We ran GGA-PBEsol on rhombohedral RbFeF6 (#166) (remark: doubtful) and found that its orientationally averaged effective hole mass (harmonic average) is 4.497 m0.

We ran GGA-PBEsol on monoclinic BaHfSb2O8 (#12) (remark: doubtful) and found that its orientationally averaged effective hole mass (harmonic average) is 3.348 m0.

When monoclinic CaSnI4 (#12) is calculated with OFR2, the orientationally averaged effective hole mass (harmonic average) is 0.691 m0.

We ran r²SCAN on Sr5TeS3Se (Cm) and found that its orientationally averaged effective hole mass (harmonic average) is 0.558 m0, its VRH shear modulus G is 30.34 GPa, its Young's modulus E in the Hill approximation is 74.48 GPa, its largest normal-mode wavenumber at the simulation cell's Brillouin-zone center is 224.8 cm-1, its Sr5S4Se–Sr5Te4Se mixing energy (C2/m endmembers as reference) is 27.37 meV per atom and its VRH Poisson's ratio is 0.228.

We ran r²SCAN on trigonal YBiCu2O4 (#164) (1 + 1 superlattice) and found that its orientationally averaged effective hole mass (harmonic average) is 1.679 m0 and its median optical transition energy is 5.513 eV.

When cubic Sr3AsCl3 (#221) is calculated with LDA, the orientationally averaged effective hole mass (harmonic average) is 0.323 m0.

We ran AM05 on trigonal Sr2SF2 (#164) (remark: doubtful) and found that its orientationally averaged effective hole mass (harmonic average) is 1.518 m0.

We ran r²SCAN on tetragonal Cd5OSe4 (#119) and found that its orientationally averaged effective hole mass (harmonic average) is 0.240 m0.

When monoclinic SrZnGa2O5 (#5) is calculated with optB88-vdW (remark: doubtful), the orientationally averaged effective hole mass (harmonic average) is 0.758 m0.

We ran GGA-PBEsol on tetragonal KHCl2 (#140) (remark: doubtful) and found that its orientationally averaged effective hole mass (harmonic average) is 1.294 m0.

We ran GGA-PBEsol on ZnSiN2 (I-42d) and found that its orientationally averaged effective hole mass (harmonic average) is 1.183 m0, its VRH shear modulus G is 120.3 GPa, its Young's modulus E in the Hill approximation is 303.4 GPa, its C11 is 314.4 GPa and its C12 is 148.8 GPa.

We ran GGA-PBEsol on rhombohedral Rb2CdSnCl6 (#148) and found that its orientationally averaged effective hole mass (harmonic average) is 0.707 m0.

We ran AM05 on monoclinic AlInGaBAs4 (#6) (remark: doubtful) and found that its orientationally averaged effective hole mass (harmonic average) is 0.107 m0.

We ran r2SCAN+rVV10 on monoclinic Th3Te3H3IBr2 (#8) and found that its orientationally averaged effective hole mass (harmonic average) is 0.897 m0.

When cubic Fr2KYI6 (#225) is calculated with r2SCAN+SOC, the orientationally averaged effective hole mass (harmonic average) is 1.288 m0.

When trigonal Cd3HgBe2Te6 (#156) is calculated with r2SCAN+rVV10, the orientationally averaged effective hole mass (harmonic average) is 0.238 m0.